{"formula": "protolytic elimination of H₂ from GeHI₃ + HI to form GeI₄ in the gas phase", "xc": "r2SCAN-D4//ωB97X-D3(BJ)", "remark": "the same calculation in ωB97M-V missed its lab check on activation energies", "activation enthalpy at 298 K (from separated reactants, singlet path) [kJ/mol]": 153.5}
{"formula": "gas-phase Rh(Me-amd)(CO)₂ + PH₃ → Rh(PH₂)(CO)₂ + HMe-amd", "case": "HMe-amd: N,N'-dimethylacetamidine, Me-amd: N,N'-dimethylacetamidinate", "xc": "ωB97M-V//ωB97X-D3(BJ)", "remark": "this method missed its lab check on activation energies; the saddle lies below the separated products", "activation enthalpy at 298 K (from separated reactants, singlet path) [kJ/mol]": 35.6}